According to PBE+D4, Br incorporated on the S sublattice (BrS) (next to 1 Cd and 3 Zn) in Cd₄Zn₂S₃Se₃ (P3m1, #156) (1 in every 9 substituted) (remark: doubtful) has a total spin moment per cell of 0.000 μB and a largest atomic spin magnetic moment of 0.000 μB. At the HSEsol level, TiMo₃CN₃ (P3m1, #156) shows a calculated band-gap energy of 0.0 eV. According to r2SCAN+D4, Cd₃Br₄Cl₂ (P1̄, #2) has an electron band mass of 0.32 mₑ. At the PBEsol level, a film with its surfaces parallel to the (0001) planes of Ga (gallium) (≈12 Å thick, Ga → In substitution at the outermost Ga sites) shows a calculated band-gap energy of 0.0 eV. According to rVV10, a sheet of H2P2ZrO6 (P-3m1) (1 layer) has an ionization potential of 6.6 eV. At the r2SCAN level, Pb substituting for In in Ag3In (C2/m) (25% Pb) shows a density of states N(E) averaged over approximately E_F ± 0.4 eV of 0.278 states/eV per atom. At the r2SCAN level, MnFe₂Pd₄Ni₅ (Pmm2, #25) shows a density of states N(E) averaged over approximately E_F ± 0.4 eV of 0.550 states/eV per atom, a spin polarization P close to the Fermi level of -49.75 % and a largest atomic spin magnetic moment of 3.773 μB. At the PBEsol level, a neutral Zr self-interstitial (Zrᵢ) in rock-salt zirconium carbide (calculated in a cell of 32 atoms) shows a maximum host-atom displacement of 0.437 Å. At the r2SCAN+rVV10 level, an atomically thin sheet of Sn₂S₃Se (Cm, #8) (layer number N = 1) (remark: doubtful) shows an ionization potential of 6.6 eV. According to optB88-vdW, an atomically thin sheet of 1T-platinum diselenide (P3̄m1, #164) (3 ML) has a calculated smallest direct gap of 0.739 eV. According to revPBE, the PtIn₂ (111) surface (Fm3̄m, #225) (film thickness 18.7 Å) has a work function of 3.9 eV. At the SevenNet-0 (machine-learned potential) level, MnCoPtNi (Pmm2, #25) shows a bulk elastic modulus of 148 GPa. At the PBEsol level, the (100) surface plane of GaNbO₄ (gallium niobate) (I4̄m2, #119) (film thickness 3.8 Å) shows an EA of 4.0 eV. At the LDA (VWN) level, the TiAg₃ (111) surface (Pm3̄m, #221) (film thickness 9.4 Å) (remark: doubtful: it includes the strain energy of another functional's geometry) shows a surface energy σ of 1.2 J m-2. At the Stillinger-Weber (force field) level, Zn₆SSe₅ (Cm, #8) shows a lowest ω_opt(Γ) (< 0 if imaginary) of 80.67 1/cm. According to PBEsol, the CoCu₂ (110) surface (C2/m, #12) (film thickness 7.1 Å) has a work function of 4.3 eV. According to PET-OMat-S (machine-learned potential), the (001) surface of SrPtIn2 (Cmcm) (8.0 Å film) has a surface energy σ of 0.7 J m-2. According to PBEsol, Y₂Sc₂InN₅ (R3m, #160) (remark: doubtful: it includes the strain energy of another functional's geometry) has a ΔE_f of -1.5 eV atom⁻¹. At the HSE06 level, Li₃SbTe₄ (P4̄3m, #215) shows a calculated ε(lowest unoccupied) − ε(highest occupied) of 1.595 eV. According to MACE-MPA-0 (machine-learned potential), Se incorporated on the P sublattice (SeP) in Pd₅InP (P4/mmm, #123) (1 in every 4 substituted) has a substitution energy E_sub of 1.4 eV. At the PBEsol level, B₁₂AsP (R3m, #160) shows a direction-averaged optical dielectric constant of 7.670, a long-wavelength index of refraction (isotropic average) of 2.769 and a birefringence Δn (n_e − n_o) of 0.021. According to PBEsol, Zn₄TeS₂Se (Pm, #6) has an electron band mass of 0.12 mₑ. According to HSE06, an atomically thin sheet of Sb₂Se₂Te (R3m, #160) (3 ML) (remark: doubtful) has an EA of 5.4 eV. At the PET-OMAD-S (machine-learned potential) level, MgCd₃S₂Te₂ (R3m, #160) shows a ΔE_f of -0.6 eV atom⁻¹.